Simulation summary

We ran LAK on CdNbPt2 in P4/mmm (remark: doubtful) and found that its mean carrier speed at the Fermi energy is 6.185 10⁵ m/s.
When MgAg2Sn in P4/mmm is calculated with DFT-HSE06 (remark: doubtful), the mean carrier speed at the Fermi energy is 11.76 10⁵ m/s.
We ran DFT-r2SCAN on L12 Ni3Mn in Pm-3m (on the lattice of Ni3Pd) (remark: doubtful) and found that its mean carrier speed at the Fermi energy is 4.095 10⁵ m/s.
We ran WC on CrB-type SrSi in Cmcm (remark: doubtful) and found that its mean carrier speed at the Fermi energy is 3.743 10⁵ m/s.
When RuPtGa2 in Fm-3m is calculated with DFT-r2SCAN (remark: doubtful), the mean carrier speed at the Fermi energy is 4.650 10⁵ m/s.
When LaNi2Ge in R-3m is calculated with rev-vdW-DF2, the mean carrier speed at the Fermi energy is 4.082 10⁵ m/s.
We ran TM on In2SbSe in P4/mmm (remark: doubtful) and found that its mean carrier speed at the Fermi energy is 9.801 10⁵ m/s.
We ran DFT-HSE06 on BaSi in Cmcm (remark: doubtful) and found that its mean carrier speed at the Fermi energy is 3.351 10⁵ m/s.
We ran WC on Al3Ge in Pm-3m (remark: doubtful) and found that its mean carrier speed at the Fermi energy is 9.925 10⁵ m/s.
We ran DFT-PBEsol on TiIrCoAl in F-43m (at 4 GPa) and found that its mean carrier speed at the Fermi energy is 3.324 10⁵ m/s and its largest on-site spin moment is 0.917 μB.
When Pd3Ag in Pm-3m is calculated with DFT-HSE06 (remark: doubtful), the mean carrier speed at the Fermi energy is 3.972 10⁵ m/s.
We ran DFT-HSE06 on L12 Pt3Ag (uniaxially strained by +1% along [110]) and found that its mean carrier speed at the Fermi energy is 5.498 10⁵ m/s, its strain energy Es is 0.776 meV/atom and its uniaxial tensile stress (negative in compression) is 1.455 GPa.
When Ti2ZrC in C2/m is calculated with optB88-vdW (remark: doubtful), the mean carrier speed at the Fermi energy is 2.242 10⁵ m/s.
We ran r2SCAN+D3(BJ)-ATM+SOC on YRhC2 in Amm2 (uniaxially strained by +2% along [010], zero transverse strain) (remark: doubtful) and found that its mean carrier speed at the Fermi energy is 3.639 10⁵ m/s.
We ran AM05 on ScZrRuZn in F-43m (remark: doubtful) and found that its mean carrier speed at the Fermi energy is 3.638 10⁵ m/s.
We ran DFT-HSE06 on ScIn2Al in P4/mmm (remark: doubtful) and found that its mean carrier speed at the Fermi energy is 5.644 10⁵ m/s.
We ran SG4 on SrLa2Ag in P4mm (remark: doubtful) and found that its mean carrier speed at the Fermi energy is 2.463 10⁵ m/s.
When La2IrRh in Fm-3m is calculated with DFT-PBEsol (remark: doubtful), the mean carrier speed at the Fermi energy is 3.508 10⁵ m/s.
When Mg2PdAg in P4/mmm is calculated with DFT-PBEsol (remark: doubtful), the mean carrier speed at the Fermi energy is 9.081 10⁵ m/s.
When Mg2AuIn in Fm-3m is calculated with HSEsol+SOC (remark: doubtful), the mean carrier speed at the Fermi energy is 14.58 10⁵ m/s.
We ran mBEEF on SrLa in P4/nmm (lattice parameters set to CaLa values) (remark: doubtful) and found that its mean carrier speed at the Fermi energy is 1.936 10⁵ m/s.
When ordered In0.5Ga0.5As in Pmm2 is calculated with DFT-HSE06 (remark: doubtful), the mean carrier speed at the Fermi energy is 12.84 10⁵ m/s.
When BaLa in P-3m1 (lattice parameters set to BaSr values) is calculated with DFT-HSE06 (remark: doubtful), the mean carrier speed at the Fermi energy is 1.823 10⁵ m/s.
We ran DFT-r2SCAN on HfTi2Ga in P4/mmm (remark: doubtful) and found that its mean carrier speed at the Fermi energy is 2.275 10⁵ m/s.
When WZrGe2 in P-6m2 (lattice parameters set to WTiGe2 values) is calculated with optB88-vdW, the mean carrier speed at the Fermi energy is 3.784 10⁵ m/s.
We ran HISS on hcp Al (uniaxially strained by +0.8% along [0001]) and found that its mean carrier speed at the Fermi energy is 16.99 10⁵ m/s, its strain energy Es is 0.473 meV/atom and its uniaxial tensile stress (negative in compression) is 1.256 GPa.
We ran DFT (LDA) on La2RuSe in R-3m (remark: doubtful) and found that its mean carrier speed at the Fermi energy is 2.079 10⁵ m/s.
We ran AM05 on BaPtCuZn in R3m (remark: doubtful) and found that its mean carrier speed at the Fermi energy is 4.769 10⁵ m/s.
We ran optB88-vdW on MoNi in Pmma (remark: doubtful) and found that its mean carrier speed at the Fermi energy is 3.175 10⁵ m/s.
We ran DFT-r2SCAN on ordered CuIn0.5Ga0.5 in P4/mmm (remark: doubtful) and found that its mean carrier speed at the Fermi energy is 8.792 10⁵ m/s.
When MoGeO2 in R-3m is calculated with DFT-r2SCAN, the mean carrier speed at the Fermi energy is 6.541 10⁵ m/s.
We ran rSCAN on LaNi2Si in R-3m and found that its mean carrier speed at the Fermi energy is 4.537 10⁵ m/s.